Calculated properties

optB88-vdW run on WRh3 in P63/mmc, Mg substituting for W, 1 in 6 finished: DOS within ~0.4 eV of E_F = 0.724 states/eV per atom